Computed values

crystal & space group & system & functional & remark & result \\
\hline
Co2SbTe & P-6m2 & - & r²SCAN+SOC & - & Sb orbital moment for magnetization along the c axis 0.015 μB; Te orbital moment for magnetization along the c axis 0.012 μB; orbital magnetic moment of antimony with spins along the a axis 0.006 μB; orbital magnetic moment of tellurium with spins along the a axis 0.012 μB \\
NiPd$_7$ & Fm-3m, no. 225 & - & r2SCAN & - & ⟨V$_{Bader}$⟩(Ni) 11.4 Å^3; ⟨V$_{Bader}$⟩(Pd) 15.0 Å^3 \\
CuAgAuZn$_2$ & Cmcm, no. 63 & - & r2SCAN & - & V$_{zz}$(Au) -4.96 ×10²¹ V/m²; EFG asymmetry parameter η at the Au site 0.79; Au quadrupolar coupling constant C$_Q$ (absolute value) 65.6 MHz; highest NQR transition frequency for Au 36.0 MHz \\
Rb$_2$Cr$_2$NpS$_6$ & C2/m, no. 12 & - & r²SCAN shifted to the HSE06 gap & - & refractive index along c* at a wavelength of 589 nm 2.22; n$_a$(589 nm) 2.57; real part of the refractive index for E ∥ b at 589 nm 2.58 \\
BaZn$_3$V$_2$O$_8$(OH)$_2$ & R-3m, no. 166 & Mn$_{\mathrm{Zn}}$ center, in the growth environment that most promotes this defect & r²SCAN with HSE06 band edges & further charges may be stable; By its imaginary polar vibration the perfect crystal would distort at 0 K, and these numbers are for the undistorted form & defect formation energy at mid-gap -0.05 eV \\
Y$_2$GeNbN$_5$ & Cmc2$_1$, no. 36 & - & HSE06+SOC & - & b-axis Seebeck coefficient α$_b$ (undoped, T = 600 K) -66 uV/K; Seebeck coefficient along c at zero doping and T = 900 K -44 uV/K \\
Ba$_3$Ti$_{20}$O$_{40}$ & C2/m, no. 12 & - & r²SCAN+U shifted to the HSE06 gap & - & n at 589 nm 1.63 \\
CoGa3 on Cd2SeTe(001) & - & - & r²SCAN with HSE06 band edges & this method failed its lab check & E$_c$ − E$_F$ at the interface -0.13 eV \\
Mg$_3$TiPt$_4$ & P4/mmm, no. 123 & - & r2SCAN & - & width of the hyperbolic region 0.00 eV \\
Nb$_4$AlC$_3$ MAX phase & - & conduction electrons & r²SCAN+SOC & The undoped crystal's own electrons and holes change the coefficient by 10 μV/K or more up to 10²⁰ per cm³ at 300 K, up to 10²¹ at 600 K and up to 10²¹ at 900 K, and the second set's often at heavier doping and lower temperature too. Those values hang on the overlap, and on giving electrons and holes the same relaxation time. r2SCAN can close a real gap. HSE06 gives these bands no gap & maximum power factor divided by relaxation time at 300 K 3.7 ×10¹⁰ W/(m K² s); maximum power factor divided by relaxation time at 600 K 15 ×10¹⁰ W/(m K² s); maximum power factor divided by relaxation time at 900 K 28 ×10¹⁰ W/(m K² s) \\
BaMg$_{11}$Au & C2/m, no. 12 & 197Au Mössbauer spectroscopy & r2SCAN & - & ΔE$_Q$(Au) -0.46 mm/s; V$_{zz}$(Au) -4.28 ×10²¹ V/m²; EFG asymmetry parameter η at the Au site 0.24 \\
CePu$_2$PN$_5$ & I4/mcm, no. 140 & - & r2SCAN & - & V$_{zz}$(P) -1.46 ×10²¹ V/m²; EFG asymmetry parameter η at the P site 0.00 \\